DFT results

Formula, Symmetry, Case, Functional, Energy of substitution [eV]
orthorhombic InS, No. 58, "Si_S defect, 1/16 substitution", PBEsol, 2.85
4Hb-S2Ta, No. 194, "Au_Ta defect (site 1 of 2), 1/12 substitution", HSE06+D3(BJ), 5.27
RbNaZnS2, C2/c, "Cu substituting for Zn, 1 in 6", r2SCAN, 1.85
tetragonal Ir3Ru, No. 139, "Pt_Ir defect (site 2 of 2), 1/24 substitution", SevenNet-l3i5 (machine-learned potential), 0.21